DFT results

* Sr₃Ca₃Ag₄Zn₂ [No. 12]: GGA-PBEsol theoretical band gap 0.00 eV
* BaAu₂P₄ [No. 139]: PET-OMat-S (machine-learned potential) (remark: without LO-TO splitting) highest zone-center phonon 436 cm-1